Simulation summary

crystal & space group & theory & states at the Fermi level [per eV per atom] \\
\hline
Zr-Ni-Zn compound Zr$_2$Ni$_2$Zn & Immm & r2SCAN & 0.84 \\
Sc$_4$ON$_3$ & Pm$\bar{3}$m & r2SCAN & 0.16 \\
NiAgZn6 & P4/mmm & r2SCAN & 0.24 \\
Au-In-Al compound Au$_8$In$_2$Al$_3$ & Cmmm & r2SCAN & 0.30 \\
ruthenium gallium germanide (Ru$_4$Ga$_3$Ge) & Pmmm & r2SCAN & 0.77 \\
titanium vanadium carbide (Ti$_2$VC$_3$) & Immm & r2SCAN & 0.34 \\
cesium iron oxide (Cs$_9$Fe$_2$O$_8$) & C2/c & r²SCAN+U & 0.55 \\
yttrium ruthenium tin boride (Y$_2$Ru$_5$SnB$_2$) & P4/mbm & r2SCAN & 0.76 \\